Calculated properties

Al substituting for Si at the (112)[1-10] symmetric tilt grain boundary in C11b MoSi2, 1.22 solute atoms per nm² by r2SCAN (remark: not checked against measurements) => segregation energy relative to the equivalent site in bulk MoSi₂ (negative if bound), most stable site -0.10 eV